DFT results

Calculations on rhombohedral Ir2Ta3Zr3 [R32] with vdW-DF-cx (remark: doubtful: it includes the strain energy of another functional's geometry) yield a formation energy per atom of -0.4 eV/atom.
With SCAN+rVV10, we obtain for V4InGaC2 [P-3m1] (2 + 2 superlattice) (remark: doubtful: it includes the strain energy of another functional's geometry) a formation energy per atom of -0.5 eV/atom.